Calculated properties

[DFT (r2SCAN)] amorphous Ta60Pb40 oxide (remark: a learned potential made the glass): εs = 20.5
[DFT (r2SCAN)] amorphous B0.61Si0.39O1.7 (remark: a learned potential made the glass): εs = 3.49
[DFT (r2SCAN)] amorphous Si47H35N18 at 2.247 g/cm³ (remark: a learned potential made the glass): εs = 9.76
[DFT (r2SCAN)] amorphous Ti0.45Ta0.38Ba0.17O2.02 (remark: a learned potential made the glass): εs = 24.7
[DFT (r2SCAN)] amorphous Zn76Si24 oxide (remark: a learned potential made the glass): εs = 10.2
[DFT (r2SCAN)] amorphous Ge0.1Sb0.22Se0.68 (remark: a learned potential made the glass): εs = 15.7
[DFT (r2SCAN)] amorphous In0.68Si0.19W0.13O1.79 (remark: a learned potential made the glass): εs = 13.8
[DFT (r2SCAN)] amorphous Ti68La18Nb14 oxide (remark: a learned potential made the glass): εs = 28.3
[DFT (r2SCAN)] amorphous Zr63Si31Hf6 oxide (remark: a learned potential made the glass): εs = 14.4
[DFT (r2SCAN)] amorphous As–Se (10 at.% As and 90 at.% Se) (remark: a learned potential made the glass): εs = 8.78
[DFT (r2SCAN)] amorphous Sn57In22Zn11Ga10 oxide (remark: a learned potential made the glass): εs = 14.5
[DFT (r2SCAN)] amorphous Sn0.12Si0.36Se0.52 (remark: a learned potential made the glass): εs = 13.0
[DFT (r2SCAN)] amorphous Zr0.48La0.29Si0.23O1.86 (remark: a learned potential made the glass): εs = 17.6
[DFT (r2SCAN)] amorphous Ta80Y13Al7 oxide (remark: a learned potential made the glass): εs = 18.7
[DFT (r2SCAN)] amorphous In0.38Sn0.34W0.18Si0.1O1.99 (remark: a learned potential made the glass): εs = 13.7
[DFT (r2SCAN)] amorphous Ta0.79Hf0.21O2.4 (remark: a learned potential made the glass): εs = 17.3